- CuAl2 (copper dialuminide) (I4/mcm), diffusion of interstitial Br, along [001], the fastest diffusion direction: PBEsol + harmonic transition-state theory on rescaled r2SCAN geometries and vibrations (remark: not checked against measurements; the small cell strains the interstitial, raising its energy; the small cell strains the saddle, raising its energy; the whole cell distorts at a saddle, so it may depend much on the cell's size; one saddle of the network is mostly a move of host atoms, with an assumed prefactor; one hop wasn't confirmed by a DFT saddle, so a barrier may be higher; most of the impurity would be trapped at vacancies, so a measured diffusivity would be lower) log10 of the diffusivity in m²/s (100 °C) -19.0, log10 of the diffusivity in m²/s (400 °C) -13.2, log10 of the diffusivity in m²/s (800 °C) -10.5, activation energy of diffusion (Arrhenius slope at 400 °C) 0.97 eV, log10 of the diffusion prefactor D0 in m²/s (400 °C) -5.9
- Os (P63/mmc), O migration by the interstitial mechanism, in the slowest direction, within the (001) plane: RPBE + harmonic transition-state theory on rescaled r2SCAN geometries and vibrations (remark: the same calculation in r2SCAN missed its lab check on diffusivities; most of the impurity would be trapped at vacancies, so a measured diffusivity would be lower; reaching this path from the most stable site may cost more) log10 of the diffusivity in m²/s (100 °C) -34.2, log10 of the diffusivity in m²/s (400 °C) -21.7, log10 of the diffusivity in m²/s (800 °C) -15.9, activation energy of diffusion (Arrhenius slope at 400 °C) 2.08 eV, log10 of the diffusion prefactor D0 in m²/s (400 °C) -6.1
- Ti2CN (I41/amd), diffusion of interstitial H, without tunneling correction, fastest diffusion direction [001]: RPBE + harmonic transition-state theory on rescaled r2SCAN geometries and vibrations (remark: not checked against measurements; most of the impurity would be trapped at vacancies, so a measured diffusivity would be lower) log10 of the diffusivity in m²/s (100 °C) -12.0, log10 of the diffusivity in m²/s (400 °C) -9.5, log10 of the diffusivity in m²/s (800 °C) -8.3, activation energy of diffusion (Arrhenius slope at 400 °C) 0.43 eV, log10 of the diffusion prefactor D0 in m²/s (400 °C) -6.3
- RuAl (ruthenium monoaluminide) (Pm-3m), diffusion of interstitial H, quantum tunnelling not included: r2SCAN + harmonic transition-state theory (remark: not checked against measurements) log10 of the diffusivity in m²/s (100 °C) -8.7, log10 of the diffusivity in m²/s (400 °C) -7.8, log10 of the diffusivity in m²/s (800 °C) -7.3, activation energy of diffusion (Arrhenius slope at 400 °C) 0.15 eV, log10 of the diffusion prefactor D0 in m²/s (400 °C) -6.6
- TiSi2 (titanium disilicide) (Fddd), diffusion of interstitial O, along the fastest diffusion axis [100], indexed with a shortest and c longest: PBEsol + harmonic transition-state theory on rescaled r2SCAN geometries and vibrations (remark: not checked against measurements; reaching this path from the most stable site may cost more) log10 of the diffusivity in m²/s (100 °C) -13.5, log10 of the diffusivity in m²/s (400 °C) -10.3, log10 of the diffusivity in m²/s (800 °C) -8.9, activation energy of diffusion (Arrhenius slope at 400 °C) 0.52 eV, log10 of the diffusion prefactor D0 in m²/s (400 °C) -6.4
- Ni3Si (Pm-3m), H migration by the interstitial mechanism, no tunneling: r2SCAN + harmonic transition-state theory (remark: not checked against measurements) log10 of the diffusivity in m²/s (100 °C) -23.9, log10 of the diffusivity in m²/s (400 °C) -15.5, log10 of the diffusivity in m²/s (800 °C) -11.7, activation energy of diffusion (Arrhenius slope at 400 °C) 1.40 eV, log10 of the diffusion prefactor D0 in m²/s (400 °C) -5.1
- IrO2 (iridium(IV) oxide) (P42/mnm), diffusion of interstitial H, without tunneling correction, fastest diffusion direction [001]: RPBE + harmonic transition-state theory on rescaled r2SCAN geometries and vibrations (remark: not checked against measurements) log10 of the diffusivity in m²/s (100 °C) -16.4, log10 of the diffusivity in m²/s (400 °C) -11.7, log10 of the diffusivity in m²/s (800 °C) -9.5, activation energy of diffusion (Arrhenius slope at 400 °C) 0.78 eV, log10 of the diffusion prefactor D0 in m²/s (400 °C) -5.9
- Mo (molybdenum) (Im-3m), diffusion of interstitial S: PBEsol + harmonic transition-state theory on rescaled r2SCAN geometries and vibrations (remark: not checked against measurements; the barrier differs much at the rougher settings that chose the path; most of the impurity would be trapped at vacancies, so a measured diffusivity would be lower) log10 of the diffusivity in m²/s (100 °C) -10.7, log10 of the diffusivity in m²/s (400 °C) -9.2, log10 of the diffusivity in m²/s (800 °C) -8.5, activation energy of diffusion (Arrhenius slope at 400 °C) 0.24 eV, log10 of the diffusion prefactor D0 in m²/s (400 °C) -7.4